Ga₃NAsSb in Imm2, (100) surface, 7.5 Å film; LDA; work function: 4.67 eV
PtSnV₂Se₈ in C2/m; rVV10; density of states within about 0.4 eV of the Fermi level: 0.629 states/eV per atom; spin polarisation near the Fermi level: 55.66 %; shear modulus (Hill average): 20.20 GPa; Young's modulus (Hill average): 52.61 GPa; largest spin moment on one atom: 1.277 μB; Poisson's ratio (Hill average): 0.302
UPb2TeO8 in P21/c, (001) surface, 4.0 Å film; MACE-MPA-0 (machine-learned potential); surface energy: 0.55 J/m2
Ta₄Rh₅, (100) film, about 8 Å thick ({110} on the underlying cubic axes), with Co for the outermost Rh; HSE06 (remark: doubtful); magnetic moment: 0.35 μB/atom